compound  space group  case  theory  surface energy [J/m^2]
Al6Mg4O12S  I-43m  (100)-oriented surface  r²SCAN  1.76
Sr2P2S6  P21/c  (100) surface  r²SCAN  0.26
Ga4Pt4Rb  I4/m  (310)-oriented surface  r²SCAN  0.58
Hf3Ge  P42/n  (001)-oriented surface  r²SCAN  1.97
GaIrFe2  F-43m  (331)-oriented surface  r²SCAN  1.97
calcium indium sulfide  Pnma  (111)-oriented surface  r2SCAN+rVV10  0.78
GeMoO4  I41md  (310) surface  r²SCAN  1.05
titanium triselenide  P21/m  (10-2)-oriented surface  r2SCAN+rVV10  0.27
Ag2HgGeO4  Fmm2  (011) surface  r²SCAN  0.63
Pd13S2  P-1  (010) surface  RPBE  0.81
Fe6Co  R-3m  (20-25) surface  r²SCAN  2.78
CaPd2In  P63/mmc  (0001) surface  r²SCAN  0.92
AlGaMg  Pnma  (100)-oriented surface  r²SCAN  0.83
lithium bichromate  C2/c  (010)-oriented surface, no spin  r²SCAN  0.29
β-K2SO4-type dibarium silicate  -  (010)-oriented surface  r²SCAN  0.81
Sc4TaRu5  P4/mmm  (001) surface  r2SCAN+rVV10  2.47